DFT results

MoSeTe (P63mc), at 4 GPa / DFT-LDA / hole mass (harmonic mean over directions): 0.996 m_e
Rb2BiNbO6 (Fm-3m) / r2SCAN meta-GGA (remark: doubtful) / hole mass (harmonic mean over directions): 1.440 m_e
Sn2Si3C5 (R3m) / DFT (PBEsol) / hole mass (harmonic mean over directions): 0.523 m_e
MgZn2O3 (Cmc21), -1.5% biaxial strain in the (001) plane / DFT (PBE) (remark: doubtful) / hole mass (harmonic mean over directions): 0.762 m_e
HfTiO4 (P21/m), at 3 GPa / DFT (PBE) (remark: doubtful) / hole mass (harmonic mean over directions): 1.569 m_e
tetragonal Ruddlesden-Popper Sr3Hf2O7, +2.4% uniaxial strain along [110] / DFT (PBE) / hole mass (harmonic mean over directions): 1.443 m_e / energy relative to the unstrained cell: 4.774 meV/atom / uniaxial stress, positive in tension: 4.406 GPa
K5CuSb2 (R-3m), +2.4% biaxial strain in the (0001) plane / DFT-LDA (remark: doubtful) / hole mass (harmonic mean over directions): 0.987 m_e
titanium tetrabromide (TiBr4) (C2/c), +1.2% biaxial strain in the (001) plane / PBE+D3(BJ) (remark: doubtful) / hole mass (harmonic mean over directions): 0.951 m_e